First-principles data

rutile GeO2 [No. 136], arsenic-for-germanium substitution paired with an arsenic-for-germanium substitution, spin-1/2 center with charge +1 and roughly C_2v symmetry; HSE06 (remark: this charge is never the stable one); spin population summed over all As atoms: 0.30 electrons; spin population summed over all Ge atoms: 0.07 electrons; spin population summed over all O atoms: 0.62 electrons
clean (100) surface of MgO, ligand transfer O* + TiF4 → O-TiF3* + F*, which hands F to a top Mg atom (originally bonded to 5 O), 1.41 nm² supercell; RPBE//r2SCAN+rVV10 (remark: not checked against measurements; a higher saddle may lie on the way; the saddle may be that of another motion); activation energy from the adsorbed state: 1.58 eV; relative energy of the transition state, with the separated reactants as zero: 0.76 eV; activation barrier in the reverse direction: 0.01 eV
cubic diamond (C), substitutional hafnium, ground-state structure at each charge state q; HSE06; Fermi level above EV at which the stable charge state changes between +1 and 0, for a hydrostatic volume change of -1.5%: 0.513 eV; Fermi level above EV at which the stable charge state changes between +1 and 0, for a hydrostatic volume change of +1.5%: 0.499 eV; charge transition level ε(+1/0) relative to the VBM at -2% biaxial strain in the (001) plane, most favorable defect orientation: 0.446 eV; charge transition level ε(+1/0) relative to the VBM at +2% biaxial strain in the (001) plane, most favorable defect orientation: 0.317 eV; thermodynamic transition level (+1/0) relative to the valence band maximum, uniaxial stress along [110] giving -1% strain, energetically preferred orientation: 0.479 eV; thermodynamic transition level (+1/0) relative to the valence band maximum, uniaxial stress along [110] giving +1% strain, energetically preferred orientation: 0.493 eV
AlN(10-10) with one NH2 adsorbed at each top-layer Al site and one H at each top-layer N site, O atom (in C2H3O2, which has no bond to the surface; bonded to C; accepting 3 H bonds from N; one of 2 alike) of reacted acetic acid (split into C2H3O2 (with no bond to the surface) and H (on N)), at a coverage of 1.08/nm²; r2SCAN on r2SCAN+rVV10 geometries (remark: other products may be lower); Bader atomic charge q(O) in the electronic ground state: -1.29 e; Bader charge on core-ionised O, counting the hole's positive charge: -0.73 e; adsorbate Bader electron gain in the core-hole state (overstates charge transfer): 0.13; range of initial-state O 1s core-level shifts among like atoms (max − min): 0.14 eV
diamond cubic Si, substitutional germanium paired with substitutional indium, total magnetic moment 1 μB for q = 0 and 0 μB for q = -1; DD-r2SCAN + one-dimensional multiphonon theory with HSE06 coupling (remark: from an extrapolated curve; near or past the s-wave limit, so it only shows fast capture; such values missed their lab check badly, and real capture can be far faster); σp(T = 300 K) for direct multiphonon capture of a hole at a defect of charge -1: 3.7e-14 cm²
ZB GaAs, fluorine-for-arsenic substitution, charge state +2, C_2v symmetry; HSE06 at r2SCAN's lattice; F–Ga separation averaged over 2 neighbours of the defect's fluorine atom (64-site supercell, single-k-point sampling): 2.064 Å
the reaction Ni(CH2CHCH2)2* → Ni(CH2CHCH2)* + CH2CHCH2* on Ni/Si-terminated NiSi(111) precovered with 2.6 N(CH3)2 per nm², 1.16 nm² cell; optB88-vdW//rev-vdW-DF2 (remark: the same calculation in rev-vdW-DF2 missed its lab check on clean surfaces' barriers; the layer rearranges into a higher form than its reference, and a lower one may exist; no saddle was found on the path; it binds differently on the clean surface); ΔE_max of the proposed path (covered − clean surface, gas-phase reference): 1.30 eV
AuAl2 [Fm-3m], Cu on Al's site; r2SCAN; net Bader charge of copper: 0.12 e; μ(Cu): 0 μ_B; relaxation volume: -1.6 Å3; minimum Cu-Au distance: 2.65 Å; minimum Cu-Al distance: 2.95 Å
pristine Co(0001), C atom (in CH3; bonded to 3 H, and to 3 Co of the surface) of the adsorbed product of the step InMe3 → InMe2* + Me*, at a coverage of 1.19/nm²; PBEsol ΔSCF on r2SCAN+rVV10 geometries (remark: its lab check passed, but had no case like this; the product may have lower forms); EB(C 1s) (EF = 0, calibrated to one experimental line): 283.91 eV
Nb4N3 [I4/mmm], Na migration by the vacancy mechanism, on Nb's site, paired with a vacancy of Nb; r2SCAN (remark: not checked against measurements; activation energies built on it missed their lab check); migration energy in the (001) plane: 3.65 eV; Em (3D), upper bound: 4.79 eV; highest transition-state energy among the impurity hops, referenced to the ground-state impurity–vacancy complex: 2.56 eV
an As vacancy near the interface of HfO2 on GaAs(110), 5.0 Å into the GaAs from interface 1, the upper (110) face of GaAs against HfO2, at a site bonded to 4 Ga; HSE06 (remark: one site in one model; a metastable level; the defect moves or rebonds away from this site; this method missed its lab check); thermodynamic charge transition level ε(-2/-3) referenced to the GaAs valence band maximum: 0.69 eV; E_CBM(GaAs) − ε(-2/-3): 0.56 eV; (-2/-3) charge transition level above the VBM of amorphous HfO2: 4.12 eV; EC − Et (-2/-3, a-HfO2): 1.44 eV
adsorbed CH3C(CH)NCCHN on Co/Si-terminated CoSi2(110); optB88-vdW//rev-vdW-DF2 (remark: the same calculation in rev-vdW-DF2 missed its lab check); formation energy taking CH4(g), NH3(g) and H2(g) as reference states: 5.57 eV
beta-Si3N4, osmium-for-silicon substitution, charge +1, spin 1/2, about Cs symmetry, nucleus: N with 2 Si at 1.73 to 1.75 Å and 1 Os at 1.88 Å, 1.88 Å from the atom with the most spin, mean of 2 alike; HSE06 (remark: the sign means little, as η is near 1); ¹⁴N nuclear quadrupole coupling constant: -1.54 MHz; asymmetry of the EFG tensor: 0.94
α-Al2O3 [No. 167], calcium-for-aluminum substitution paired with a chlorine-for-oxygen substitution, ground-state structure at each charge state q; HSE06 (remark: the supercell may bias an open shell's anisotropy; not checked against measurements); Fermi level above EV at which the stable charge state changes between +1 and 0, for a hydrostatic volume change of -1.5%: 0.832 eV; Fermi level above EV at which the stable charge state changes between +1 and 0, for a hydrostatic volume change of +1.5%: 0.856 eV; Fermi level above EV at which the stable charge state changes between +1 and 0, with -2% biaxial strain in the (001) plane: 0.876 eV; Fermi level above EV at which the stable charge state changes between +1 and 0, with +2% biaxial strain in the (001) plane: 0.616 eV; thermodynamic transition level (+1/0) relative to the valence band maximum, uniaxial stress along [100] giving -1% strain, energetically preferred orientation: 0.872 eV; thermodynamic transition level (+1/0) relative to the valence band maximum, uniaxial stress along [100] giving +1% strain, energetically preferred orientation: 0.824 eV
amorphous In-Zn oxide (In:Zn = 1:3), 12 O atoms (those within 4 Å of the defect) at an O vacancy (charge 0; the missing O was bonded to 1 In and 3 Zn; nearest metals Zn at 1.6 Å, Zn at 1.8 Å, Zn at 1.8 Å, In at 2.6 Å and Zn at 3.1 Å); r2SCAN (remark: not checked against measurements; a learned potential made the glass); average initial-state O 1s BE shift vs. the same atoms in the defect-free cell: 0.01 eV
F-43m 3C-SiC with 1.56% Cd occupancy of the Si site (7.6×10²⁰ cm⁻³), neutral dopants in a periodic supercell, undoped r2SCAN lattice parameters; r2SCAN (remark: not checked against measurements); ⟨Δa/a⟩ expected on full cell relaxation: 0.259 %; dopant lattice expansion coefficient β = (Δa/a)/N: 3.43 Å3; calculated shift in band-gap energy when only the dopants' lattice strain is included: 0.005 eV
HfZrO4 [No. 7], tungsten-for-hafnium substitution paired with a vacant zirconium site, polar orthorhombic phase, Hf and Zr in alternate (001) planes, charge -3, spin 1/2, about C1 symmetry, nucleus: Zr with 7 O at 2.04 to 2.25 Å, 3.47 Å from the atom with the most spin; r2SCAN on HSE06 geometries (remark: hardly checked against measurements for such a metal; the isotropic part lacks core polarization; in a test radical the isotropic part was over 25% off the all-electron value); axial hyperfine parameter b of ⁹¹Zr (defined by A∥ = a + 2b): -0.62 MHz
atomic Cl on the Si-terminated TaSi2(10-12) surface, 1.0 Cl atoms/nm², most stable site; rev-vdW-DF2 (remark: a host atom moved far off its site); lowest of three vibrational eigenfrequencies with only the Cl atom free to move: 125 cm^-1; second lowest of the three Cl normal-mode frequencies in a rigid host: 189 cm^-1; ν_max(Cl) (highest of 3 modes, fixed host): 242 cm^-1
Ir(EtCp)(CO)2 + CH3 → Ir(cyclo[C(CH2CH2)CHCHCHCH])(CO)2 + CH4 in the gas phase; ωB97X-D3(BJ); length of the reacting C–H bond in the first reactant: 1.10 Å; BO_Mayer(C–H) of the reacting bond in reactant 1: 0.97; Hirshfeld partial charge on the Ir atom of the first reactant: 0.04 e; q_Hirshfeld(C) at the reaction site in the first reactant: -0.12 e
c-BN, silicon interstitial, defects of charge +2 at 1 × 10²⁰ cm⁻³, no scattering by free electrons or holes; HSE06 (partly with r2SCAN force constants) + T-matrix and Boltzmann transport (remark: the same calculation in r2SCAN missed its lab check on dopants that give free carriers; the defect's scattering is probably a little low; from a small supercell, whose images affect the defect strongly); κ_lat at 300 K with boundary scattering (L = 20 nm): 48.9 W m⁻¹ K⁻¹; κ_lat at 300 K with boundary scattering (L = 100 nm): 99.2 W m⁻¹ K⁻¹; κ_lat at 300 K with boundary scattering (L = 1000 nm): 144 W m⁻¹ K⁻¹
HF + GeF2(OH)(SiH3) → GeF3(OH) + SiH4 (in water), 1 M in pure H2O, no dissociation, no explicit solvent waters; DLPNO-CCSD(T)/CBS//B3LYP-D4 plus ωB97M-V/SMD solvation (remark: checked against only a few measurements; the continuum hydrates HF too weakly); change in Gibbs energy on reaction at 25 °C: -9.1 kJ/mol
gaseous 1-methylcyclopentadiene (MeCpH), C atom (bonded to 3 C), gas phase, single molecule; all-electron r2SCAN ΔSCF on r2SCAN+rVV10 geometries; ΔEB(C 1s) relative to C bound to 4 H in CH4(g): -0.81 eV
polar Pca2₁ phase of ZrO2 with 6.25 cat.% Y and 6.25 cat.% V, fully relaxed, single Zr28Y2V2O64 SQS; HSE06 (remark: not checked against measurements; the polar phase is strongly distorted); mean high-frequency relative permittivity: 4.70
(001) silicon with Hf0.5Zr0.5O2 over an interlayer of SiO2, Zr atom (bonded to 6 O at 1.96 to 2.17 Å; 2.6 Å from the defect's centre; 0.2 Å into the amorphous SiO2 from the SiO2/Hf0.5Zr0.5O2 interface nearest the channel's lower face) at an O vacancy (charge 0; 0.8 Å into the amorphous SiO2 from the SiO2/Hf0.5Zr0.5O2 interface nearest the channel's lower face) in a stack; HSE06 ΔSCF (remark: atoms' shifts narrowly missed their lab check; one small model of the interface; atoms move off their sites; without the defect, a final state kept from drawing electrons into an empty level; a final state kept from drawing electrons into an empty level); change in the same atom's Zr 3d binding energy on introducing the defect: -0.01 eV